Calculated properties

| Compound | Space group | System | Method | Remark | Result |
|---|---|---|---|---|---|
| Zn2C | P63/mmc | - | DFT-LDA | - | density of states within about 0.2 eV of the Fermi level 0.343 states/eV per atom |
| KMgAuSe2 | P2/c | - | DFT (PBEsol) | - | formation energy -0.9 eV per atom |
| InGa2P3 | Cmc21 | under biaxial strain of +2.4% in the (100) plane | GFN1-xTB (tight binding) | - | energy relative to the unstrained cell 11.67 meV/atom; mean in-plane stress, positive in tension 3.268 GPa |
| Sr4Zr3PbO12 | P-1 | - | r2SCAN meta-GGA | - | highest zone-centre vibration of the computed cell 763.2 cm⁻¹; energy of mixing from SrZrO3 and SrPbO3 in the Pnma structure 0.791 meV/atom |
| TiNbRu2 | P4/mmm | [100], [001] shear strain component = +3.6% | DFT (PBEsol) | without LO-TO splitting | highest zone-center phonon 259 cm⁻¹ |
| CsRbNa2Ti2O6 | Amm2 | - | PBE0-1/3 | - | theoretical smallest direct gap 6.886 eV |
| Be2Zn5S4Se3 | R3m | - | PET-OMAD-S (machine-learned potential) | - | volume 19 Å³ per atom |
| MgAgI3 | R-3 | - | PET-MAD-S 1.6 (machine-learned potential) | without LO-TO splitting | highest zone-center phonon 229 cm⁻¹ |
| Ca2Cu3Ga | Cm | - | DFT (PBEsol) | - | formation energy -0.2 eV per atom |
| Cs5HF4 | C2/m | - | DFT (PBEsol) | - | volume 27 Å³ per atom |
| BaMg2Cu2 | Fmmm | - | HSE06 hybrid DFT | - | theoretical band gap 0.0 eV |
| As2Te2Se | P21/m | - | r2SCAN meta-GGA | - | volume 29 Å³ per atom |